Calculated properties

Task: estimate the rev-vdW-DF2 result for H in place of one Ta atom 1.2 Å below the Si-terminated TaSi2(10-12) surface (H sits at the side of the vacancy, whose formation is included) (remark: metastable, as the impurity lies lower away from the site).
Answer: signed vertical distance of H above the clean slab's top atoms -0.07 Å, off-site displacement of H 1.90 Å, H–Si NN distance 1.68 Å, H–Ta NN distance 1.95 Å, atoms-in-molecules (AIM) charge of hydrogen -0.53 e and maximal displacement magnitude among host atoms 0.55 Å

Q: What does rev-vdW-DF2 give for H in place of one Ru atom 2.1 Å below the Ru(0001) surface (H sits at the side of the vacancy, whose formation is included)?
A: The signed vertical distance of H above the clean slab's top atoms is -1.01 Å, the off-site displacement of H is 1.04 Å, the H–Ru NN distance is 1.84 Å, the atoms-in-molecules (AIM) charge of hydrogen is -0.12 e and the maximal displacement magnitude among host atoms is 0.06 Å.

Q: What does rev-vdW-DF2 give for H substituting for one Si atom at a depth of 2.8 Å in Si/Ti-terminated C54-TiSi2(131) (axes a < b < c, H sits at the side of the vacancy, whose formation is included) (remark: metastable, as a structure with a displaced host atom lies lower)?
A: The signed vertical distance of H above the clean slab's top atoms is -3.62 Å, the off-site displacement of H is 1.30 Å, the H–Si NN distance is 1.80 Å, the H–Ti NN distance is 1.90 Å, the atoms-in-molecules (AIM) charge of hydrogen is -0.53 e and the maximal displacement magnitude among host atoms is 0.97 Å.

Q: What does rev-vdW-DF2 give for atomic H on the Ti(0001) surface (1.9 H atoms/nm², most stable site) (remark: magnetic, but relaxed without spin)?
A: The signed vertical distance of H above the clean slab's top atoms is 1.10 Å, the H–Ti NN distance is 1.96 Å and the atoms-in-molecules (AIM) charge of hydrogen is -0.67 e.